Computed values

DFT (PBE) run on Pd4Ba2PSb3 (#99), using the Ba2Pd4PAs3 cell parameters finished: mean distance to the nearest neighbour = 2.765 Å, mean distance from the Sb site to its 5 nearest neighbours = 2.722 Å
WC run on CsGeBrI2 (#8) finished: theoretical smallest direct gap = 0.679 eV
PET-OMat-S (machine-learned potential) run on Al3In3Ag2Co2 (#6), biaxially strained by -4.5% in the (001) plane finished: energy relative to the unstrained cell = 18.46 meV/atom, mean in-plane stress, positive in tension = -1.851 GPa
DFT (PBE) run on ordered Si0.5Ge0.5 (#194) finished: bulk modulus = 74 GPa
r2SCAN meta-GGA run on ordered HgS0.5Se0.5 (#166) finished: density of states within about 0.2 eV of the Fermi level = 0.436 states/eV per atom, mean Fermi velocity = 4.968 10⁵ m/s
DFT (PBE) run on Sc4AlN5 (C2/m) (remark: doubtful: it includes the strain energy of another functional's geometry) finished: formation energy = -1.93 eV per atom
DFT (PBE) run on ordered Ge0.125Si0.875 (#115), under biaxial strain of -3% in the (001) plane, other dimensions fixed finished: energy relative to the unstrained cell = 25.47 meV/atom, mean in-plane stress, positive in tension = -6.921 GPa
DFT (PBE) run on Cu4AlGa3O8 (P-3m1) finished: formation energy = -1.48 eV per atom
PET-OMat-S (machine-learned potential) run on CuAg2AuSn2 (P-3m1) (remark: without LO-TO splitting) finished: highest zone-center phonon = 128 cm⁻¹
DFT-LDA run on Pb2TiSnO6 (P4/mmm), at 15 GPa finished: theoretical smallest direct gap = 1.771 eV
SCAN run on NbYO4 (#115), 15 GPa (remark: doubtful) finished: hole mass (harmonic mean over directions) = 1.332 m_e
DFT (PBEsol) run on NbFePb2O6 (#25), spin polarization neglected finished: energy relative to the ferromagnetic start = 574.7 meV per Fe atom
DFT (PBE) run on MoTa (#65) finished: density of states within about 0.2 eV of the Fermi level = 0.726 states/eV per atom, mean Fermi velocity = 6.453 10⁵ m/s
r2SCAN meta-GGA run on ordered Ge0.4Si0.6 (#12) finished: mean distance from the Ge site to its 4 nearest neighbours = 2.418 Å
LAK run on layered perovskite MoSr2O4 (#139) (remark: doubtful: it includes the strain energy of another functional's geometry) finished: formation energy = -2.77 eV per atom
DFT (PBE) run on SnAgNaZnSe4 (#5), 2 GPa finished: hole mass (harmonic mean over directions) = 0.671 m_e
DFT (PBEsol) run on Ni2PtCoFe6 (#99) finished: density = 10.19 g/cm³, mean distance to the nearest neighbour = 2.462 Å, lattice constant a = 2.666 Å, lattice constant c = 16.20 Å, mean distance from the Pt site to its 12 nearest neighbours = 2.656 Å
DFT (PBEsol) run on NbHfLaKO6 (#216), 4.5 GPa finished: volume = 13.0 Å³ per atom
DFT (PBE) run on MoW2N3 (#156) finished: volume = 11.9 Å³ per atom
RPBE run on Ti3Si3N8 (#174), using the Ge3Si3N8 cell parameters finished: theoretical smallest direct gap = 2.406 eV
DFT (PBE) run on PdNi3 (#225) finished: lowest optical phonon at the zone centre (negative if imaginary) = 164.4 cm⁻¹
PBE+D3(BJ) run on Pt4SSe4Te3 (#156), biaxially strained by -1.5% in the (0001) plane finished: strain normal to the (0001) plane = 1.975 %
SevenNet-0 (machine-learned potential) run on AlBSF4 (#216) finished: formation energy = -1.74 eV per atom
r2SCAN meta-GGA run on TiZr2HfO8 (#35), biaxially strained by -3% in the (001) plane finished: theoretical smallest direct gap = 3.166 eV
DFT (PBE) run on Sr2Li2PAs (#25), using the Li2Ba2PAs cell parameters finished: mean distance to the nearest neighbour = 2.852 Å, mean distance from the Sr site to its 12 nearest neighbours = 3.457 Å
PET-MAD-S 1.6 (machine-learned potential) run on FeB-type PtY, uniaxial strain ε = -2.4% along [001] finished: volume = 21.9 Å³ per atom
r2SCAN meta-GGA run on ordered Sn0.375Ge0.625 (#8), shear strain of +2.25% between the [010] and [100] directions finished: mean distance to the nearest neighbour = 2.559 Å, shortest distance from Sn to its first shell of neighbours = 2.596 Å, longest distance from Sn to its first shell of neighbours = 2.736 Å
r2SCAN meta-GGA run on Y6InC2Pb (#123) finished: density of states at the Fermi level = 0.307 states/eV per atom
r2SCAN meta-GGA run on CaLaTi2O6 (Fm-3m), on the lattice of CaLaRu2O6 finished: density of states within about 0.2 eV of the Fermi level = 0.267 states/eV per atom
r²SCAN+rVV10 run on orthorhombic SiS2 (Ibam) finished: theoretical band gap = 3.10 eV
DFT (PBEsol) run on Al8Fe4Th (#139), uniaxial strain ε = +1.5% along [110] finished: lattice constant a = 8.756 Å, lattice constant c = 4.979 Å, density = 5.841 g/cm³, mean distance to the nearest neighbour = 2.585 Å, shortest distance from Fe to its first shell of neighbours = 2.489 Å, longest distance from Fe to its first shell of neighbours = 2.673 Å
PBE+D3(BJ) run on ordered Sn0.5Si0.5Sb (#160) finished: formation energy = 0.26 eV per atom